We ran r2SCAN+rVV10 on the reaction O-WF5* + AlMe3 → O-WMeF4* + AlMe2F (ligand swap with a co-reactant; following O-H* + WF6 → O-WF5* + HF; the grafted W is bonded to one O of the surface) on α-cristobalite SiO2(101) with single silanols (one OH per surface Si) at 4.9 per nm² (1.63 nm² surface cell) and found that its zero-point vibrational energy (ZPVE) correction to the barrier height, measured from the adsorbed state is 0.02 eV, its zero-point energy correction to the transition-state energy relative to the separated reactants is 0.09 eV, its ZPE contribution to the adsorption energy of the precursor state before reaction is 0.07 eV and its zero-point vibrational energy (ZPVE) correction to the reaction energy between separated reactants and separated products is 0.03 eV.